Q: What does r²SCAN-D4/SMD//B3LYP-D4 with no outer waters give for the electrode half-reaction [TiOCl2(H2O)3] + H⁺ + e⁻ = [TiCl2(OH)(H2O)3] in water (remark: the same calculation in ωB97M-V/SMD missed its lab check; the method's mean absolute error on like measurements is 0.26 V; a structure keeps a stray imaginary mode)?
A: The standard-state reduction potential referenced to SHE is -0.33 V.

Task: estimate the ωB97M-V/SMD//B3LYP-D4 with no outer waters result for the electrode reaction [Sn(C6H4O2)(OH)4]²⁻ + 2H⁺ + 2e⁻ ⇄ [Sn(C6H4O2)(OH)2]²⁻ + 2H2O (aqueous) (ligand, in any protonation state: catecholate) (remark: this method missed its lab check; the method's mean absolute error on like measurements is 0.49 V).
Answer: standard-state reduction potential referenced to SHE -0.13 V

Task: estimate the r²SCAN-D4/SMD//B3LYP-D4 with no outer waters and a literature proton hydration energy result for the [NiF(H2O)5]²⁺/[NiF(H2O)5]⁺ redox pair in water (remark: the same calculation in ωB97M-V/SMD missed its lab check; the method's mean absolute error on like measurements is 0.26 V).
Answer: standard-state reduction potential referenced to SHE 2.27 V

Q: What does PBE0-D3(BJ)/SMD//B3LYP-D4 with no outer waters give for [WO2Cl2(OH)2]²⁻(aq) + H⁺(aq) + e⁻ ⇌ [WOCl2(OH)3]²⁻(aq) (remark: the same calculation in ωB97M-V/SMD missed its lab check; the method's mean absolute error on like measurements is 0.38 V)?
A: The standard-state reduction potential referenced to SHE is -0.55 V.

Q: What does LC-ωPBE-D3(BJ)/SMD//B3LYP-D4 with no outer waters and a literature proton hydration energy give for the aqueous half-reaction [WO2Cl2(H2O)2] + e⁻ ⇌ [WOCl2(OH)2(H2O)]⁻ (remark: the same calculation in ωB97M-V/SMD missed its lab check; the method's mean absolute error on like measurements is 0.44 V)?
A: The standard-state reduction potential referenced to SHE is 0.09 V.

Q: What does LC-ωPBE-D3(BJ)/SMD//B3LYP-D4 with no outer waters and a literature proton hydration energy give for the aqueous half-reaction [Cu(CH5N)(H2O)5]²⁺ + e⁻ ⇌ [Cu(CH5N)(H2O)3]⁺ + 2 H2O (ligand, in any protonation state: methylamine) (remark: the same calculation in ωB97M-V/SMD missed its lab check; the method's mean absolute error on like measurements is 0.44 V)?
A: The standard-state reduction potential referenced to SHE is 0.70 V.

Task: estimate the LC-ωPBE-D3(BJ)/SMD//B3LYP-D4 with no outer waters result for the 2-electron reduction of aqueous [Sn(C6H5O7)(OH)2(H2O)]⁻ to [Sn(C6H5O7)(H2O)]⁻ with uptake of 2 H⁺ and loss of 2 H2O (ligand, in any protonation state: citrate) (remark: the same calculation in ωB97M-V/SMD missed its lab check; the method's mean absolute error on like measurements is 0.44 V).
Answer: standard-state reduction potential referenced to SHE 0.17 V

Q: What does r²SCAN-D4/SMD//B3LYP-D4 with 12 explicit outer waters give for the aqueous half-reaction [Cu(NH2OH)3(H2O)3]²⁺ + e⁻ ⇌ [Cu(NH2OH)3]⁺ + 3 H2O (ligand, in any protonation state: hydroxylamine) (remark: the method's mean absolute error on like measurements is 0.30 V; a species may have a lower form)?
A: The standard-state reduction potential referenced to SHE is -0.14 V.

Q: What does r²SCAN-D4/SMD//B3LYP-D4 with 12 explicit outer waters give for the monoanion/dianion couple of [TiCl(OH)4(H2O)] in water (remark: the method's mean absolute error on like measurements is 0.30 V)?
A: The standard-state reduction potential referenced to SHE is -1.22 V.

Q: What does r²SCAN-D4/SMD//B3LYP-D4 with 12 explicit outer waters give for the aqueous half-reaction [TiOCl2(OH)2(H2O)]²⁻ + H⁺ + e⁻ ⇌ [TiCl2(OH)3(H2O)]²⁻ (remark: the method's mean absolute error on like measurements is 0.30 V; a species often fell apart among outer waters)?
A: The standard-state reduction potential referenced to SHE is -0.78 V.

Q: What does r²SCAN-D4/SMD//B3LYP-D4 with no outer waters and a literature proton hydration energy give for the monoanion/dianion couple of [NiF4(H2O)2] in water (remark: the same calculation in ωB97M-V/SMD missed its lab check; the method's mean absolute error on like measurements is 0.26 V; a species may have a lower form)?
A: The standard-state reduction potential referenced to SHE is 0.70 V.

Q: What does PBE0-D3(BJ)/SMD//B3LYP-D4 with 12 explicit outer waters give for [WO2F4]²⁻(aq) + H⁺(aq) + e⁻ ⇌ [WOF4(OH)]²⁻(aq) (remark: the method's mean absolute error on like measurements is 0.19 V)?
A: The standard-state reduction potential referenced to SHE is -0.39 V.

Q: What does ωB97M-V/C-PCM//B3LYP-D4 with no outer waters give for the aqueous [WOF4(H2O)]⁻,H⁺/[WF4(OH)(H2O)]⁻ couple (one e⁻) (remark: the same calculation in ωB97M-V/SMD missed its lab check)?
A: The standard-state reduction potential referenced to SHE is -0.92 V.

Task: estimate the ωB97M-V/C-PCM//B3LYP-D4 with no outer waters result for the aqueous half-reaction [GeF2(OH)2(H2O)2] + 2 H⁺ + 2 e⁻ ⇌ [GeF2(H2O)] + 3 H2O (remark: the same calculation in ωB97M-V/SMD missed its lab check).
Answer: standard-state reduction potential referenced to SHE 0.04 V

Task: estimate the PBE0-D3(BJ)/SMD//B3LYP-D4 with 12 explicit outer waters result for the aqueous half-reaction [NiCl(H2O)5]²⁺ + e⁻ ⇌ [NiCl(H2O)5]⁺ (remark: the method's mean absolute error on like measurements is 0.19 V).
Answer: standard-state reduction potential referenced to SHE 2.59 V

Q: What does r²SCAN-D4/SMD//B3LYP-D4 with no outer waters and a literature proton hydration energy give for the [TiF(OH)(H2O)4]²⁺/[TiF(OH)(H2O)4]⁺ redox pair in water (remark: the same calculation in ωB97M-V/SMD missed its lab check; the method's mean absolute error on like measurements is 0.26 V)?
A: The standard-state reduction potential referenced to SHE is -0.06 V.